Calculated properties

Q: What does PBEsol on HSE06 geometries give for the Mg(Si)–Ti(Si) center in 4H-CSi (4H polytype, charge -1, spin 1/2, on the quasi-cubic site of Si and the quasi-cubic site of Si, about C1 symmetry, nucleus: C with 4 Si at 1.88 to 1.90 Å, 2.88 Å from the atom with the most spin)?
A: The ¹³C Fermi contact term a is 8.90 MHz, the b(¹³C) (where A∥ = a + 2b) is 6.13 MHz and the spin density integrated over the atom's Voronoi cell is 0.057 electrons.